Simulation summary

EAM (force field) predicts that PtCu2Al4 in C2/m, no. 12 (remark: doubtful: it relaxed to a cell whose proportions differ from the given one's by over 8%) has a volume of 15 Å³ per atom.

DFT (PBEsol) gives Pt5PbP in P4/mmm, no. 123 (-1.2% equibiaxial strain in (110)) a volume of 16 Å³ per atom.

DFT (r2SCAN) gives Rh4CuAl3 in R-3m, no. 166 a volume of 13 Å³ per atom.

DFT-LDA predicts that Sn4Ge2Se3Te3 in P2/m, no. 10 (+0.5% equibiaxial strain in (001)) has a volume of 26 Å³ per atom.